| compound | symmetry | case | method | surface energy [J/m2] |
|---|---|---|---|---|
| CsCl-type IrAl(211) surface | - | - | r²SCAN+rVV10 | 2.7 |
| monoclinic Hf<sub>2</sub>CoIn(001) surface | C2/m | spin polarization neglected | r²SCAN+rVV10 | 1.7 |
| orthorhombic Dy<sub>2</sub>Au<sub>3</sub>Ga<sub>5</sub>(061) surface | Cmc2<sub>1</sub> | - | DFT (r2SCAN) | 1.2 |
| orthorhombic Ru<sub>5</sub>CuAl<sub>6</sub>(001) surface | Immm | - | RPBE | 2.0 |